Task: estimate the PBEsol result for Al3Zn3Ag2 [R32] (remark: doubtful).
Answer: density of states N(E) averaged over approximately EF ± 0.2 eV 0.176 states/eV per atom

Task: estimate the LDA (VWN) result for Pd6ScSb [P4/mmm].
Answer: density of states N(E) averaged over approximately EF ± 0.2 eV 0.325 states/eV per atom

Task: estimate the r2SCAN+SOC result for RhTi2C [P63/mmc].
Answer: density of states N(E) averaged over approximately EF ± 0.2 eV 0.472 states/eV per atom

Task: estimate the HSEsol result for PtLa [P63/mmc].
Answer: density of states N(E) averaged over approximately EF ± 0.2 eV 0.459 states/eV per atom and average electron speed at the Fermi level 6.488 10⁵ m/s

Q: What does LDA give for TaZr2Te6 [P-3m1]?
A: The density of states N(E) averaged over approximately EF ± 0.2 eV is 0.491 states/eV per atom.

Task: estimate the WC+SOC result for AlB2-type ScB2.
Answer: density of states N(E) averaged over approximately EF ± 0.2 eV 0.308 states/eV per atom and average electron speed at the Fermi level 6.017 10⁵ m/s

Q: What does AM05 give for CuInBi [P63mc] (on the lattice of AuInBi)?
A: The density of states N(E) averaged over approximately EF ± 0.2 eV is 0.512 states/eV per atom.

Q: What does WC give for MoW2Ta3 [P2/m]?
A: The density of states N(E) averaged over approximately EF ± 0.2 eV is 0.716 states/eV per atom.

Task: estimate the AM05 result for Sc5Te [P4/mmm].
Answer: density of states N(E) averaged over approximately EF ± 0.2 eV 1.451 states/eV per atom

Task: estimate the HSE06 result for PtAl2BaSi [I4mm].
Answer: density of states N(E) averaged over approximately EF ± 0.2 eV 0.354 states/eV per atom

Q: What does r2SCAN+SOC give for TaZr2C2 [C2/c]?
A: The density of states N(E) averaged over approximately EF ± 0.2 eV is 0.351 states/eV per atom.

Task: estimate the LDA result for 1T-VTe2 [P-3m1] (+2.25% shear strain between [1-100] and [11-20]).
Answer: density of states N(E) averaged over approximately EF ± 0.2 eV 0.869 states/eV per atom, average electron speed at the Fermi level 2.480 10⁵ m/s, spin polarisation near the Fermi level 8.46 % and maximum local spin moment 0.689 μB